CuMn₂WO₆ (copper manganese tungsten oxide) (P1) by r2SCAN+U (remark: the magnetic order is undecided) → largest local moment 4.13 μ_B, saturation magnetization 0.00 T, energy advantage of parallel spin alignment over the best alternative arrangement -52 meV per magnetic atom
BiInNbTe₅ (bismuth indium niobium telluride) (P1) by r2SCAN+rVV10 (remark: the magnetic order is undecided) → largest local moment 0.66 μ_B, saturation magnetization 0.04 T, absolute spin polarisation at the Fermi level 52 %, energy advantage of parallel spin alignment over the best alternative arrangement 0.0 meV per magnetic atom
CuZr2O5 (P21) by r²SCAN → largest local moment 0.59 μ_B, saturation magnetization 0.00 T, energy advantage of parallel spin alignment over the best alternative arrangement -57.9 meV per magnetic atom
FeNiSbAs (Pmn2₁) by r²SCAN → largest local moment 2.09 μ_B, saturation magnetization 0.32 T, absolute spin polarisation at the Fermi level 28 %, energy advantage of parallel spin alignment over the best alternative arrangement 4 meV per magnetic atom
intermetallic Ni₃Pd₄Zn (P4/mmm) by r²SCAN (remark: the magnetic order is undecided) → largest local moment 0.99 μ_B, saturation magnetization 0.00 T, absolute spin polarisation at the Fermi level 0.00 %, energy advantage of parallel spin alignment over the best alternative arrangement 0.0 meV per magnetic atom
AgAuF₅ (silver gold fluoride) (C2) by r2SCAN+rVV10 → largest local moment 0.51 μ_B, saturation magnetization 0.00 T, energy advantage of parallel spin alignment over the best alternative arrangement -4 meV per magnetic atom
ZnScO (P4/mmm) by r²SCAN (remark: the magnetic order is undecided) → largest local moment 0.10 μ_B, saturation magnetization 0.02 T, absolute spin polarisation at the Fermi level 20 %
Y2MnNi2 (Cmce) by r²SCAN → largest local moment 3.68 μ_B, saturation magnetization 0.00 T, absolute spin polarisation at the Fermi level 0.00 %, energy advantage of parallel spin alignment over the best alternative arrangement -33 meV per magnetic atom